Simulation summary

BEEF-vdW gives a P-on-Te substitution (P_Te) (site 1 of 2) in Sc₆As₂Te₃Se (P1̄, no. 2) (substituted fraction x = 1/9) a DOS within ~0.4 eV of EF of 0.520 states/eV per atom.

PBEsol gives LuFeO₃ orthoferrite a net magnetization of 0.53 Bohr magnetons per atom. Experimentally, LuFeO3 (Pnma) has a saturation moment per atom of 0.0108 μB (orthoferrite, in a saturating field, weak ferromagnetic moment of canted antiferromagnet).

PBEsol gives Hg₂Zn₃Cd₅S₄Se₆ (Cm, no. 8) (remark: doubtful: the gap is so narrow that the bands may be inverted) an orientationally averaged effective hole mass (harmonic average) of 0.130 mₑ.

r2SCAN gives a neutral S antisite on the Al site (S_Al) in RbAlS₂ (Ama2, no. 40) (calculated in a cell of 48 atoms) a mean outward NN displacement Δr around the defect of 0.065 Å and a greatest distance moved by any host atom of 1.381 Å.